Computed values

Measurements on InSe (γ (InSe-I)) find a band gap of 1.27 eV (298 K). Within PBE+D3, InSe [F-43m, no. 216] is found to have a calculated electronic band gap of 0.00 eV. Within PBEsol, InGa2P3 [Imm2, no. 44] (-2% biaxial strain in the (001) plane) is found to have a strain energy per atom of 7.014 meV/atom and a mean in-plane normal stress in the tension-positive convention of -2.574 GPa. AuAg9InBi [Pm, no. 6] was studied in r2SCAN (remark: doubtful: it includes the strain energy of another functional's geometry), where its E_form equals 0.01 eV per atom. Mg2SO [P4/mmm] (+1% biaxial strain in the (001) plane, other dimensions held) was studied in HSE06@PBE, where its calculated Eg^dir equals 4.515 eV.